Computed values

crystal  symmetry  system  functional  remark  substitution energy [eV]
YSc₄N₅  R-3m  C atom occupying a N lattice site (site 1 of 3), substituted fraction x = 1/15  MACE-MPA-0 (machine-learned potential)  -  3.67
HfNb₄MoN₆  R3  C atom occupying a N lattice site (site 1 of 2), substituted fraction x = 1/24  DFT (PBEsol)  -  1.27
CoPtZn₂  Fm-3m  Ga atom occupying a Zn lattice site, substituted fraction x = 1/16  DFT (LDA)  doubtful: it includes the strain energy of another functional's geometry  -0.52
Ge  P43212  W substituting for Ge (site 1 of 2), 1 in 48  DFT (PBEsol)  doubtful  3.62
AgInSeTe  R3m  S atom occupying a Te lattice site, substituted fraction x = 1/7  DFT (r2SCAN)  -  -0.55
CaMg₂Ir  Cmcm  Pb atom occupying a Mg lattice site, substituted fraction x = 1/16  DFT (PBEsol)  -  0.02
Ni₆Ga₈Al  R-3  Zn atom occupying a Ga lattice site (6-fold site), substituted fraction x = 1/16  DFT (LDA)  doubtful: it includes the strain energy of another functional's geometry  0.38
GaAl₃N₂P₂  P3m1  In atom occupying a Ga lattice site, substituted fraction x = 1/4  BEEF-vdW  doubtful: it includes the strain energy of another functional's geometry  0.56
tetragonal strontium disilicide  -  Zr atom occupying a Sr lattice site, substituted fraction x = 1/10  DFT (r2SCAN)  -  0.83
Ru₃CoRh₂Al₆  Cmmm  Ni atom occupying a Co lattice site, substituted fraction x = 1/4  DFT (r2SCAN)  -  -0.50
GeSi₁₁  C222  Bi atom occupying a Ge lattice site, substituted fraction x = 1/4  optB86b-vdW  doubtful: it includes the strain energy of another functional's geometry  1.59
stannite-type Cu₂HgSnSe₄  -  Nb atom occupying a Sn lattice site, substituted fraction x = 1/4  DFT (PBEsol)  -  0.00